Simulation summary

| crystal | space group | system | functional | calculated bandgap energy [eV] |
|---|---|---|---|---|
| EuCrO4 (110) surface | I41/amd, No. 141 | 10.3 Å thick | HISS | 1.62 |